| Crystal | Symmetry | Case | Theory | Remark | Lattice thermal conductivity (LTC) at T = 200 K [W/mK] | Lattice thermal conductivity (LTC) at T = 400 K [W/mK] | Lattice thermal conductivity (LTC) at T = 600 K [W/mK] |
|---|---|---|---|---|---|---|---|
| diamond-cubic germanium | Fd-3m, No. 227 | Ta_Ge defect, charge -1, 2 unpaired electrons, no free-carrier scattering, 1e20 defects/cm³ | HSE06 (partly with r2SCAN force constants) + T-matrix and Boltzmann transport | the same calculation in r2SCAN missed its lab check on dopants that give free carriers; leaves out scattering by the defect's spin or reorientation; from a small supercell, whose images affect the defect strongly | 48.6 | 28.4 | 20.3 |
| alpha-gallium oxide | - | Ge_Ga defect, charge +1, no free-carrier scattering, 1e20 defects/cm³, averaged over directions | PBEsol (partly with r2SCAN force constants) + T-matrix and Boltzmann transport | the same calculation in r2SCAN missed its lab check on dopants that give free carriers; the defect's scattering is probably a little low | 25.6 | 10.8 | 7.00 |
| B3 aluminum arsenide | - | Zr_Al defect, charge +1, no free-carrier scattering, 1e20 defects/cm³ | HSE06 (partly with r2SCAN force constants) + T-matrix and Boltzmann transport | the same calculation in r2SCAN missed its lab check on dopants that give free carriers; the defect's scattering is probably a little low | 43.8 | 26.5 | 19.5 |
| cubic aluminum phosphide | - | O_i defect, charge -2, no free-carrier scattering, 1e20 defects/cm³ | PBEsol (partly with r2SCAN force constants) + T-matrix and Boltzmann transport | the same calculation in r2SCAN missed its lab check on dopants that give free carriers; the defect's scattering is probably a little low | 62.5 | 33.9 | 23.8 |
| zinc-blende gallium arsenide | F-43m, No. 216 | P_Ga defect, charge +2, no free-carrier scattering, 1e20 defects/cm³ | HSE06 (partly with r2SCAN force constants) + T-matrix and Boltzmann transport | the same calculation in r2SCAN missed its lab check on dopants that give free carriers; the defect's scattering is probably a little low | 51.7 | 26.4 | 17.6 |
| zinc-blende silicon carbide | - | La_Si defect, neutral, 1 unpaired electron, 1e20 defects/cm³ | r2SCAN + T-matrix and Boltzmann transport | this method missed its lab check; leaves out scattering by the defect's spin or reorientation; may not be converged in the phonon mesh | 180 | 132 | 102 |
| rock-salt magnesium oxide | - | Li_i defect, charge +1, no free-carrier scattering, 1e20 defects/cm³ | PBEsol (partly with r2SCAN force constants) + T-matrix and Boltzmann transport | the same calculation in r2SCAN missed its lab check on dopants that give free carriers; the defect's scattering is probably a little low | 62.0 | 32.0 | 21.2 |
| zinc-blende GeSi | - | P_i defect, ordered model, charge +1, no free-carrier scattering, 1e20 defects/cm³ | PBEsol (partly with r2SCAN force constants) + T-matrix and Boltzmann transport | the same calculation in r2SCAN missed its lab check on dopants that give free carriers; from a small supercell, whose images affect the defect strongly; the real, disordered material conducts heat much less well; the force constants are rough | 73.8 | 37.8 | 26.7 |
| diamond cubic silicon | - | Ag_i defect, charge +1, no free-carrier scattering, 1e20 defects/cm³ | PBEsol (partly with r2SCAN force constants) + T-matrix and Boltzmann transport | the same calculation in r2SCAN missed its lab check on dopants that give free carriers | 72.9 | 42.9 | 31.0 |
| C | Fd-3m | interstitial O, neutral, 1e20 defects/cm³ | PBEsol (partly with r2SCAN force constants) + T-matrix and Boltzmann transport | the same calculation in r2SCAN missed its lab check; from a small supercell, whose images affect the defect strongly | 1930 | 745 | 554 |
| indium gallium zinc oxide (ZnInGaO4) | R3m, No. 160 | Al_Zn defect, ordered model, charge +1, no free-carrier scattering, 1e20 defects/cm³, averaged over directions | HSE06 (partly with r2SCAN force constants) + T-matrix and Boltzmann transport | the same calculation in r2SCAN missed its lab check on dopants that give free carriers; the defect's scattering is probably a little low; the real, disordered material conducts heat much less well | 38.6 | 16.6 | 10.6 |
| β-silicon nitride | - | As_N defect, 6h N site, charge +2, As relaxed off the site, like an interstitial beside a vacancy, no free-carrier scattering, 1e20 defects/cm³, averaged over directions | HSE06 (partly with r2SCAN force constants) + T-matrix and Boltzmann transport | the same calculation in r2SCAN missed its lab check on dopants that give free carriers; the defect's scattering is probably a little low; this method makes the pure crystal's conductivity far too high | 81.2 | 49.5 | 37.7 |